Computed values

Task: estimate the GGA-PBE result for NbCrS₂O₁₀ [P4, tetragonal] (+3% axial strain in the [100] direction) (remark: doubtful).
Answer: DOS within ~0.4 eV of E_F 0.267 states/eV per atom and DOS spin polarization near E_F 49.31 %

Q: What does GGA-PBE give for Al₃ScN₄ [Cm, monoclinic]?
A: The hole effective mass (harmonic mean over directions) is 2.987 m0.

Q: What does PET-OMat-S (machine-learned potential) give for MoNbGe₂Si₂ [F222, orthorhombic] (remark: without LO-TO splitting)?
A: The ω_max(Γ) is 350 cm^-1.

Task: estimate the GGA-PBEsol result for orthorhombic tridymite (SiO2) [C2221] (+1.5% biaxial strain in the (001) plane).
Answer: total energy per atom referenced to zero strain 0.859 meV/atom and average of the two in-plane principal stresses (tension taken as positive) 0.928 GPa

Q: What does DFT-LDA give for PbSiGe₂ [P3m1, trigonal] (+1.5% (0001) biaxial strain, out-of-plane dimension fixed) (remark: doubtful: it includes the strain energy of another functional's geometry)?
A: The total energy per atom referenced to zero strain is 21.32 meV/atom.

Q: What does DFT-LDA give for SnPb₈SiGe₂ [I4/mmm, tetragonal]?
A: The ΔH_f is 0.18 eV per atom.

Q: What does PET-MAD-S 1.6 (machine-learned potential) give for a freestanding sheet of tantalum diselenide?
A: The average in-plane Young's modulus Y_2D is 68.09 N/m.

Task: estimate the SCAN result for germanium(IV) sulfide [Ibam, orthorhombic] (+2.4% (001) biaxial strain, out-of-plane dimension fixed).
Answer: hole effective mass (harmonic mean over directions) 2.098 m0

Task: estimate the r²SCAN+rVV10 result for NbTa₂N₃ [P6̄, hexagonal] (+1% isotropic strain within the (101̄0) plane) (remark: doubtful).
Answer: DOS within ~0.2 eV of E_F 0.094 states/eV per atom

Q: What does GGA-PBE give for Sc2InGaO6 [P-3m1]?
A: The volume per atom is 12.5 Å3/atom.

Q: What does GGA-PBE give for Ti₂LuRbO₆ [Amm2, orthorhombic]?
A: The frequency of the lowest Γ-point optical mode (negative values denote imaginary frequencies) is -63.65 cm^-1.

Task: estimate the HSE06@PBE result for In2AlAs3 [Cm] (Imm2 order).
Answer: theoretical bandgap 0.71 eV

Q: What does GGA-PBE give for hafnium ditelluride [Fd3̄m, cubic]?
A: The theoretical bandgap is 0.00 eV.

Task: estimate the LDA (VWN) result for lanthanum orthoferrite [Pm3̄m, cubic].
Answer: magnetization M 0.53 μB/atom
In experiments on LaFeO3 (orthorhombic perovskite, Pnma), the saturation moment per atom is 0.0088 μB (single crystal, in a saturating field, weak ferromagnetic moment of canted antiferromagnet, bulk).

Q: What does GGA-PBE give for ZnMgPb₆Se₈ [P2/m, monoclinic]?
A: The average nearest-neighbor distance at the 6-coordinate Mg site is 2.842 Å.

Task: estimate the rSCAN result for CsCl-type RuTi (remark: doubtful).
Answer: Fermi velocity averaged over the Fermi surface 6.676 10⁵ m/s

Task: estimate the GGA-PBEsol result for a freestanding sheet of Nb₂PdTe₆ (in-plane strain: -1.5%, biaxial).
Answer: vacuum work function 4.56 eV

Task: estimate the PBE+D3(BJ) result for ReWS4 [Pm] (+3% uniaxial strain along [100], other dimensions held).
Answer: DOS within ~0.2 eV of E_F 0.464 states/eV per atom, total energy per atom referenced to zero strain 7.370 meV/atom and uniaxial stress (+ tensile, − compressive) 4.425 GPa

Task: estimate the GGA-PBE result for CdCaF₄ [P4/mmm, tetragonal] (+0.8% isotropic strain within the (100) plane).
Answer: volume per atom 13.9 Å3/atom

Task: estimate the GGA-PBE result for SnGe₂SiO₈ [Pmmm, orthorhombic] (-1% axial strain in the [010] direction).
Answer: cell length a 2.957 Å, b-axis length 6.275 Å, lattice constant c 6.447 Å, theoretical density 5.830 g/cm^3, mean NN distance 1.876 Å and shortest Si–X distance (X in the first shell) 1.761 Å

Q: What does GGA-PBEsol give for 6H-silicon carbide [P6₃mc, hexagonal] (+1.6% (0001) biaxial strain, out-of-plane dimension fixed)?
A: The electron effective mass is 0.48 m0.
Experimentally, unstrained SiC (6H, P63mc) has an electron mass of 0.69 m_e.

Q: What does GGA-PBE give for a sheet of BP?
A: The frequency of the lowest Γ-point optical mode (negative values denote imaginary frequencies) is 299.3 cm^-1.

Task: estimate the GGA-PBE result for SnTiBa₂O₆ [P4/mmm, tetragonal].
Answer: ΔH_f -2.63 eV per atom

Task: estimate the SevenNet-0 (machine-learned potential) result for HfZrC2O8 [I-4m2].
Answer: elastic stiffness constant C44 109.9 GPa, polycrystalline Poisson's ratio ν (Hill average) 0.325, aggregate compressional wave velocity V_P 6.938 km/s, polycrystalline transverse sound velocity 3.537 km/s and θ_D from the mean sound velocity 553.0 K